DFT results

1. Mg4IrPd in No. 97, spin-orbit: if heavy: the bands' velocities (r²SCAN, with PBEsol's spin-orbit correction) plasma energy in r2SCAN, with any correction for spin-orbit coupling 5.41 eV
2. Ta2VN5 in Cmcm: r²SCAN volume 12.2 Å³/atom
3. ScTiSbO6 in No. 102, temperature: 300, grain: 20: Boltzmann equation in PET-MAD, on a structure that the potential relaxed and DFT didn't mean lattice thermal conductivity at 300 K by the Boltzmann equation in a learned potential 12.27 W/(m K), lattice thermal conductivity in its best direction at 300 K by the Boltzmann equation in a learned potential 12.59 W/(m K), lattice thermal conductivity in its worst direction at 300 K by the Boltzmann equation in a learned potential 11.62 W/(m K), ratio of the best direction's lattice thermal conductivity to the worst's at 300 K by the Boltzmann equation in a learned potential 1.08, mean lattice thermal conductivity with one isotope of each element at 300 K by the Boltzmann equation in a learned potential 12.32 W/(m K), mean width of the phonons, as a share of their frequency, at 300 K by the Boltzmann equation in a learned potential 1.74 %
4. CeCmO4 in No. 166: HSE06 calculated band gap 0.43 eV
5. Ni4Ta2O9 in No. 165: r²SCAN+U (remark: without scattering by spins) lattice thermal conductivity along a at 300 K by the Boltzmann equation in r2SCAN+U 8.19 W/(m K), lattice thermal conductivity along b at 300 K by the Boltzmann equation in r2SCAN+U 8.19 W/(m K), lattice thermal conductivity along c at 300 K by the Boltzmann equation in r2SCAN+U 8.11 W/(m K), lattice thermal conductivity in its best direction at 300 K by the Boltzmann equation in r2SCAN+U 8.19 W/(m K), mean lattice thermal conductivity with one isotope of each element at 300 K by the Boltzmann equation in r2SCAN+U 8.24 W/(m K)
6. SrGeO3 in Pm-3m, temperature: 300, grain: 20: Boltzmann equation in PET-MAD, on a structure that the potential relaxed and DFT didn't share of the lattice thermal conductivity that is tunnelling between modes at 300 K by the Boltzmann equation in a learned potential 4.81 %, share of the heat-carrying phonons' scattering that is by four-phonon collisions at 300 K by the Boltzmann equation in a learned potential 10.9 %, free path beyond which half of the heat is carried at 300 K by the Boltzmann equation in a learned potential 13.3 nm, lattice thermal conductivity along a at 300 K by the Boltzmann equation in a learned potential 11.21 W/(m K), lattice thermal conductivity along b at 300 K by the Boltzmann equation in a learned potential 11.21 W/(m K), lattice thermal conductivity along c at 300 K by the Boltzmann equation in a learned potential 11.21 W/(m K)
7. AgAl3Sb2Te2 in P-4m2, carriers: holes: a model fitted to full electron-phonon transport (PBEsol, on bands fitted to HSE06's, with spin-orbit coupling) best power factor with holes, as a mean over directions, by a model fitted to full matrix elements 14 μW/(cm K²)
8. Ba8CuZnGa2N8 in No. 47: r²SCAN field gradient Vzz at Ga -24.25 10²¹ V/m², asymmetry η of the gradient at Ga 0.23, quadrupole resonance frequency of ⁶⁹Ga 50.56 MHz, quadrupole coupling of ⁶⁹Ga 100.26 MHz